Calculated properties

| compound | symmetry | system | experimental value | method | computed band gap [eV] |
|---|---|---|---|---|---|
| MgHg4STe4 | I-4m2 | - | - | DFT-HSE06 | 0.50 |
| Ca3Pd2Au | P4/mmm | - | - | HSE12 | 0.00 |
| CrPt7 | P-1 | - | - | DFT-r2SCAN | 0.00 |
| Sc5S2 | C2/c | - | - | HSE12s | 0.00 |
| SnGeS2 | P21/c | - | - | B1WC | 1.70 |
| Hf3CoNi2Al3 | P-62m | - | - | DFT-r2SCAN | 0.00 |
| Ba2CaNBi | P4/mmm | - | - | DFT-PBEsol | 0.00 |
| Ba2Cd | I4/mmm | (110) face, 17.8 Å film | - | HISS | 0.00 |
| SrMg2F6 | P-31m | (11-20) surface, 10.5 Å film | - | DFT-PBEsol | 6.14 |
| Co3Si | Pmmn | (100) face, 5.9 Å film | bulk Co3Si (phase not stated): band gap 0 eV (metallic, no gap) | PBEsol+DMFT | 0.00 |
| RbKNaSb | F-43m | (110) face, 5.8 Å film | - | DFT-HSE06 | 0.52 |
| FeCu2Pt2Pd4 | Imm2 | - | - | DFT-PBEsol | 0.00 |